Calculations on ZrO₂ (polar orthorhombic Pca2₁) doped with Cr on 6.25% of the cation sublattice and charge-balanced by vacancies on 1.56% of O sites (zero stress, one Zr₃₀Cr₂O₆₃ special quasirandom structure (SQS)) with r²SCAN (remark: not checked against measurements) yield an average high-frequency dielectric constant ε∞ of 5.06.
With r²SCAN, we obtain for HfO₂:Al (monoclinic P21/c, Al = 12.5% of cations, compensating V_O = 3.12% of O sites, adjacent cation planes ⊥ polar-phase b filled sequentially with Al) (Hf₂₈Al₄O₆₂ cell at its equilibrium lattice parameters) (remark: not checked against measurements) an average high-frequency dielectric constant ε∞ of 4.31.
With r²SCAN, we obtain for Al-doped t-ZrO₂ (P42/nmc) with 6.25% cation substitution, 1.56% charge-compensating and 1.56% uncompensated O vacancies per O site (zero stress, one Zr₃₀Al₂O₆₂ special quasirandom structure (SQS)) (remark: not checked against measurements) an average high-frequency dielectric constant ε∞ of 5.16.
Calculations on manganese-doped tetragonal Hf₀.₅Zr₀.₅O₂ (space group P42/nmc) with Mn on 3.12% of its cation sites and compensating vacancies on 1.56% of its O sites (zero stress, one Zr₁₆Hf₁₅MnO₆₃ special quasirandom structure (SQS)) with r2SCAN+rVV10 (remark: not checked against measurements) yield an average high-frequency dielectric constant ε∞ of 4.92.
Calculations on tetragonal (P42/nmc) Hf₀.₅Zr₀.₅O₂:Al,F with Al at a cation-site fraction of 12.5% and F at an anion-site fraction of 6.25% (zero stress, one Hf₁₄Zr₁₄Al₄O₆₀F₄ special quasirandom structure (SQS)) with LDA (remark: not checked against measurements; the tetragonal cell is distorted, and is tetragonal only on average) yield an average high-frequency dielectric constant ε∞ of 4.99.
Calculations on P42/nmc-phase Hf₀.₅Zr₀.₅O₂ (tetragonal) (on a (001) polar-phase template at -3% epitaxial strain, in its own energetically favored orientation, one Hf₁₆Zr₁₆O₆₄ quasirandom configuration) with r²SCAN (remark: not checked against measurements) yield an average high-frequency dielectric constant ε∞ of 4.90.
With HSE, we obtain for t-phase ZrO₂ (space group P42/nmc) with 6.25 cation% Y and 6.25 cation% Nb (zero stress, one Zr₂₈Y₂Nb₂O₆₄ special quasirandom structure (SQS)) (remark: not checked against measurements) an average high-frequency dielectric constant ε∞ of 4.73.
With GGA-PBEsol, we obtain for t-phase Hf₀.₅Zr₀.₅O₂ (space group P42/nmc) with 12.5 cation% Sc and 12.5 cation% Ta (zero stress, one Hf₁₂Zr₁₂Sc₄Ta₄O₆₄ special quasirandom structure (SQS)) (remark: not checked against measurements; the tetragonal cell is distorted, and is tetragonal only on average) an average high-frequency dielectric constant ε∞ of 5.41.
With r2SCAN+rVV10, we obtain for ZrO₂ in the polar orthorhombic Pca2_1 structure with Mo replacing 6.25% of the cations and 3.12% of the cation sites left empty for charge compensation (zero stress, one Zr₂₉Mo₂O₆₄ special quasirandom structure (SQS)) (remark: not checked against measurements) an average high-frequency dielectric constant ε∞ of 5.22.
Calculations on polar orthorhombic (Pca21) Hf0.5Zr0.5O2 with Al on 6.25% of the cation sites and Ta on 6.25% of the cation sites (stress-free, one quasi-random Hf14Zr14Al2Ta2O64 cell) with LDA (remark: not checked against measurements) yield an average high-frequency dielectric constant ε∞ of 5.30.
With r2SCAN+rVV10, we obtain for polar orthorhombic (Pca21) Hf₀.₅Zr₀.₅O₂ with C on 6.25% of the cation sites (zero stress, one Hf₁₅Zr₁₅C₂O₆₄ special quasirandom structure (SQS)) (remark: not checked against measurements) an average high-frequency dielectric constant ε∞ of 4.74.
Calculations on La–Ga co-doped polar o-phase Hf₀.₅Zr₀.₅O₂ (Pca2_1) with La on 3.12% and Ga on 3.12% of cation sites, compensated by vacancies on 1.56% of O sites (zero stress, one Hf₁₅Zr₁₅LaGaO₆₃ special quasirandom structure (SQS)) with LDA (remark: not checked against measurements) yield an average high-frequency dielectric constant ε∞ of 5.32.